Computed values

r²SCAN predicts that SnSc$_{2}$O$_{5}$ (Amm2) has a hydrostatic piezoelectric coefficient of 0.5 pC/N, a least principal strain coefficient in a field along the polar axis of -0.45 pC/N, a largest piezoelectric shear coefficient of 2.6 pC/N and a largest coupling of a shear thickness vibration of 0.2 %.

r²SCAN predicts that GaScO$_{3}$ (P6$_{3}$cm) has a hydrostatic piezoelectric coefficient of 0.81 pC/N, a least principal strain coefficient in a field along the polar axis of -0.8 pC/N, a largest piezoelectric shear coefficient of 2.7 pC/N and a largest coupling of a shear thickness vibration of 0.5 %.

r²SCAN gives Sr3Si9B36C (R3m) a hydrostatic piezoelectric coefficient of 0.0 pC/N, a least principal strain coefficient in a field along the polar axis of 0.0 pC/N, a largest piezoelectric shear coefficient of 0.1 pC/N and a largest coupling of a shear thickness vibration of 0.0 %.

r2SCAN+rVV10 gives lithium aluminum ditelluride (LiAlTe$_{2}$) (I-42d) a hydrostatic piezoelectric coefficient of 0.0 pC/N, a largest piezoelectric shear coefficient of 5.81 pC/N and a largest coupling of a shear thickness vibration of 0.4 %.

r²SCAN gives Ca3Si9B36C (R3m) a hydrostatic piezoelectric coefficient of 0.0 pC/N, a least principal strain coefficient in a field along the polar axis of 0.0 pC/N, a largest piezoelectric shear coefficient of 0.1 pC/N and a largest coupling of a shear thickness vibration of 0.0 %.